DFT results

[DFT-r2SCAN] Ti3CrC4 in Cmmm (remark: the magnetic order is undecided): largest local moment = 1.72 Bohr magnetons, Js = 0.26 T, unsigned degree of spin polarisation at EF = 44 %, energy advantage of parallel spin alignment over the best alternative arrangement = 5 meV per magnetic atom
[DFT-r2SCAN] Ag₃V₄S₈ in Cm: largest local moment = 1.57 Bohr magnetons, Js = 0.29 T
[DFT-r2SCAN] Lu₅Cu₄Zr₁₀N₂₀ in Cm (remark: the magnetic order is undecided): largest local moment = 0.18 Bohr magnetons, Js = 0.02 T, unsigned degree of spin polarisation at EF = 100 %, energy advantage of parallel spin alignment over the best alternative arrangement = 0.0 meV per magnetic atom
[DFT-r2SCAN] Ag₃BiRu₂(SO₄)₆ in P-1: largest local moment = 0.62 Bohr magnetons, Js = 0.00 T, energy advantage of parallel spin alignment over the best alternative arrangement = -4 meV per magnetic atom
[DFT-r2SCAN] Lu₅Ge₃ in Pnma (remark: the magnetic order is undecided): largest local moment = 0.05 Bohr magnetons, Js = 0.04 T, unsigned degree of spin polarisation at EF = 16 %, energy advantage of parallel spin alignment over the best alternative arrangement = 1 meV per magnetic atom
[r2SCAN+U] CdFe₁₅TiGe₇O₃₂ in Cm: largest local moment = 3.49 Bohr magnetons, Js = 0.00 T, energy advantage of parallel spin alignment over the best alternative arrangement = -11 meV per magnetic atom
[r2SCAN+U] Cu₃Ni₁₆O₁₉ in R3: largest local moment = 1.66 Bohr magnetons, Js = 0.00 T
[r2SCAN+rVV10] V₁₄Mo₁₄O₇₆Te in P1 (remark: the magnetic order is undecided): largest local moment = 0.62 Bohr magnetons, Js = 0.03 T
[DFT-r2SCAN] Ni₄Zn₃Te in P4/nmm (remark: the magnetic order is undecided): largest local moment = 0.19 Bohr magnetons, Js = 0.00 T, unsigned degree of spin polarisation at EF = 0.00 %, energy advantage of parallel spin alignment over the best alternative arrangement = -1 meV per magnetic atom
[DFT-r2SCAN] Ta₃Co₂PtAu in Cmmm: largest local moment = 1.73 Bohr magnetons, Js = 0.00 T, unsigned degree of spin polarisation at EF = 0.00 %, energy advantage of parallel spin alignment over the best alternative arrangement = -8 meV per magnetic atom
[DFT-r2SCAN] Ni₂Pt₃ in R-3m (remark: the magnetic order is undecided): largest local moment = 1.09 Bohr magnetons, Js = 0.00 T, unsigned degree of spin polarisation at EF = 0.00 %, energy advantage of parallel spin alignment over the best alternative arrangement = -2.4 meV per magnetic atom
[DFT-r2SCAN] NaZr₆C₂ in P-3m1 (remark: the magnetic order is undecided): largest local moment = 0.13 Bohr magnetons, Js = 0.03 T, unsigned degree of spin polarisation at EF = 9 %
[DFT-HSE06] NaF2 in Pnnm (remark: the magnetic order is undecided): largest local moment = 0.48 Bohr magnetons, Js = 0.28 T, energy advantage of parallel spin alignment over the best alternative arrangement = 1 meV per magnetic atom
[DFT-r2SCAN] Hf4In3C2 in P3m1 (remark: the magnetic order is undecided): largest local moment = 0.18 Bohr magnetons, Js = 0.00 T, unsigned degree of spin polarisation at EF = 0.00 %, energy advantage of parallel spin alignment over the best alternative arrangement = -1 meV per magnetic atom
[DFT-r2SCAN] CrRe3N2 in Amm2: largest local moment = 2.71 Bohr magnetons, Js = 0.00 T, unsigned degree of spin polarisation at EF = 0.00 %, energy advantage of parallel spin alignment over the best alternative arrangement = -528 meV per magnetic atom
[r2SCAN+U+rVV10] Mn₃(SeO₃)₄ in P-1 (remark: the magnetic order is undecided): largest local moment = 4.17 Bohr magnetons, Js = 0.57 T, energy advantage of parallel spin alignment over the best alternative arrangement = 0.0 meV per magnetic atom